DFT results

When Si-doped BP (F-43m, 6.25% of B sites substituted, 2.7×10²¹ cm⁻³) (non-SOC calculation, ordered array of neutral impurities, host at its undoped r2SCAN lattice constants) is calculated with LAK on r2SCAN geometries (remark: not checked against measurements), the ΔEV on doping (host-core aligned) is -0.089 eV, the fraction of spectral weight preserved at the valence band edge is 99 %, the atom-projected weight of Si at the valence band edge EV is 2.5 %, the ΔE_CBM (doped minus undoped, host cores aligned) is -0.220 eV, the CBM spectral weight is 98 % and the Si share of the CB edge is 5.8 %.

We ran HSE06 on r2SCAN geometries on Zr_Ge-doped rutile-type GeO2 (P42/mnm) at 4.17% Ge-site occupancy (1.5×10^21 cm^-3) (non-SOC calculation, ordered array of neutral impurities, host at its undoped r2SCAN lattice constants) (remark: not checked against measurements) and found that its ΔEV on doping (host-core aligned) is -0.005 eV, its fraction of spectral weight preserved at the valence band edge is 99 %, its atom-projected weight of Zr at the valence band edge EV is 0.1 %, its ΔE_CBM (doped minus undoped, host cores aligned) is 0.230 eV, its CBM spectral weight is 92 % and its Zr share of the CB edge is 0.4 %.

We ran TASK on r2SCAN geometries on cubic SrTiO3 (Pm-3m) with Y on 12.5% of the Sr sites (2.1×10²¹ cm⁻³) (periodic array of neutral dopants, at the undoped r2SCAN lattice, no spin-orbit coupling) (remark: not checked against measurements; forms that distort the whole host were lower) and found that its ΔEV on doping (host-core aligned) is -0.109 eV, its fraction of spectral weight preserved at the valence band edge is 98 %, its atom-projected weight of Y at the valence band edge EV is 0.2 %, its ΔE_CBM (doped minus undoped, host cores aligned) is 0.125 eV, its CBM spectral weight is 99 % and its Y share of the CB edge is 0.9 %.

We ran r2SCAN meta-GGA on antimony-doped α-Ga2O3 (R-3c), 6.25% Ga-site substitution, 2.6×10²¹ cm⁻³ (non-SOC calculation, ordered array of neutral impurities, host at its undoped r2SCAN lattice constants) (remark: not checked against measurements) and found that its ΔEV on doping (host-core aligned) is -0.046 eV, its fraction of spectral weight preserved at the valence band edge is 94 % and its atom-projected weight of Sb at the valence band edge EV is 0.7 %.